NbTe4 (P4/mcc); PBE; polycrystalline shear modulus in the Voigt-Reuss-Hill approximation 20.48 GPa; polycrystalline Young's modulus (Hill) 50.96 GPa; stiffness matrix element C11 73.70 GPa; stiffness matrix element C12 15.20 GPa; stiffness matrix element C13 9.92 GPa; stiffness matrix element C33 81.52 GPa
Na2TaNbO6 (P4/mmm); PBE; polycrystalline shear modulus in the Voigt-Reuss-Hill approximation 107.8 GPa; polycrystalline Young's modulus (Hill) 271.7 GPa; stiffness matrix element C11 423.1 GPa; stiffness matrix element C12 71.27 GPa; stiffness matrix element C13 71.24 GPa